formula  space group  case  functional  remark  result
PtCuAl4  P4/mmm, tetragonal  -  revTPSS  -  calculated band gap 0.0 eV
Fe3Co2Pd5  C2/m  +1.6% biaxial strain in the (100) plane  WC  -  magnetic moment 1.5 μB/atom
Ge3SO6  P21/m, monoclinic  -  mBJ  doubtful  hole mass (harmonic mean over directions) 2.442 m_e
AlTaCo6  P4/mmm, tetragonal  -  PBE  doubtful  formation energy -0.2 eV/atom
NaH6TeO6F  R3, rhombohedral  -2.4% uniaxial strain along [0001]  PBEsol  -  electron effective mass 0.73 m_e
tetragonal LaOBiS2  -  +1.5% uniaxial strain along [110]  LDA (VWN)  -  hole mass (harmonic mean over directions) 1.677 m_e
HgZnSb  P4/nmm, tetragonal  -  PBE  doubtful  density of states within about 0.2 eV of the Fermi level 0.287 states/eV per atom
HfTiZr2O8  I-42m, tetragonal  +1.5% biaxial strain in the (110) plane  HSE06  -  calculated smallest direct gap 5.197 eV